Computed values

Q: What does r²SCAN with HSE06's shift give for melt-quenched amorphous Si<sub>20.7</sub>Al<sub>8.1</sub>Zr<sub>8.1</sub>O<sub>49.1</sub>N<sub>13.9</sub> (remark: a learned potential made the glass)?
A: The calculated band gap energy by the Tauc method is 4.25 eV and the n(633 nm) is 1.822.

Q: What does r2SCAN meta-GGA give for melt-quenched amorphous La<sub>16.9</sub>Nb<sub>14.2</sub>Zr<sub>2.7</sub>O<sub>66.2</sub> (remark: a learned potential made the glass)?
A: The static relative permittivity ε<sub>r</sub> is 24.3.

Q: What does r²SCAN with HSE06's shift give for amorphous Ge16Se50Te34 (remark: a learned potential made the glass; this method failed a lab check: Tauc gap, between like materials)?
A: The calculated band gap energy by the Tauc method is 1.01 eV.

Task: estimate the r²SCAN+rVV10 result for melt-quenched amorphous Si<sub>26.5</sub>P<sub>5.8</sub>O<sub>67.6</sub> (remark: a learned potential made the glass).
Answer: mass density 2.310 g/cm³, elastic modulus (E) 62.3 GPa, mean cation coordination number 4.03, average nearest-neighbor bond length 1.609 Å and energy of formation from the elements -2.81 eV per atom

Q: What does r²SCAN with HSE06's shift give for melt-quenched amorphous GeAsSbSe (atomic ratio Ge:As:Sb:Se = 10:10:35:45) (remark: a learned potential made the glass)?
A: The n(1550 nm) is 3.736.

Q: What does r²SCAN with HSE06's shift give for amorphous Sb36Ge24Se40 (remark: a learned potential made the glass; this method failed a lab check: Tauc gap, between like materials)?
A: The calculated band gap energy by the Tauc method is 0.605 eV.

Task: estimate the r²SCAN with HSE06's shift result for amorphous Ta83Al17 oxide (remark: a learned potential made the glass).
Answer: calculated band gap energy by the Tauc method 4.77 eV and n(633 nm) 2.029

Q: What does r²SCAN with HSE06's shift give for amorphous Pb50Te50 oxide (remark: a learned potential made the glass)?
A: The calculated band gap energy by the Tauc method is 3.44 eV and the n(633 nm) is 2.211.

Task: estimate the r2SCAN meta-GGA result for melt-quenched amorphous GeSiTeS (atomic ratio Ge:Si:Te:S = 5:15:45:35) (remark: a learned potential made the glass).
Answer: static relative permittivity ε<sub>r</sub> 11.1

Q: What does r²SCAN+rVV10 give for amorphous B42Zn40Si18 oxide (remark: a learned potential made the glass)?
A: The mass density is 3.475 g/cm³, the elastic modulus (E) is 75.0 GPa, the mean cation coordination number is 3.84, the average nearest-neighbor bond length is 1.713 Å and the energy of formation from the elements is -2.31 eV per atom.

Task: estimate the r²SCAN with HSE06's shift result for melt-quenched amorphous GeAsSbTe (atomic ratio Ge:As:Sb:Te = 35:15:13:37) (remark: a learned potential made the glass; this method failed a lab check: Tauc gap, between like materials).
Answer: calculated band gap energy by the Tauc method 0.406 eV

Task: estimate the r²SCAN with HSE06's shift result for melt-quenched amorphous GeSbSe (atomic ratio Ge:Sb:Se = 42:26:32) (remark: a learned potential made the glass; this method failed a lab check: Tauc gap, between like materials).
Answer: calculated band gap energy by the Tauc method 0.374 eV